{"formula": "HfFe6Si6", "sg": "Immm, No. 71", "xc": "r²SCAN", "modulus of rigidity (G) [GPa]": 113, "Young's modulus [GPa]": 275}
{"formula": "Li2CaMgAl2N4", "sg": "P1, No. 1", "xc": "r²SCAN", "modulus of rigidity (G) [GPa]": 80, "Young's modulus [GPa]": 197}
{"formula": "CaGe2O5", "sg": "Pbcn, No. 60", "xc": "r²SCAN", "modulus of rigidity (G) [GPa]": 50, "Young's modulus [GPa]": 131}
{"formula": "Sc2Rh3Ga9", "sg": "C2/c, No. 15", "xc": "r²SCAN", "modulus of rigidity (G) [GPa]": 69, "Young's modulus [GPa]": 177}
{"formula": "AlCrMoO6", "sg": "P42nm, No. 102", "xc": "r2SCAN+U", "modulus of rigidity (G) [GPa]": 121, "Young's modulus [GPa]": 309}
{"formula": "Ni2PdPt6", "sg": "P-31m, No. 162", "xc": "r²SCAN", "modulus of rigidity (G) [GPa]": 84, "Young's modulus [GPa]": 227}
{"formula": "Ti3CN2", "sg": "I4/mmm", "xc": "r²SCAN", "modulus of rigidity (G) [GPa]": 209, "Young's modulus [GPa]": 505}
{"formula": "KGeTe2", "sg": "P-421c, No. 114", "xc": "GGA-PBEsol", "modulus of rigidity (G) [GPa]": 6, "Young's modulus [GPa]": 14}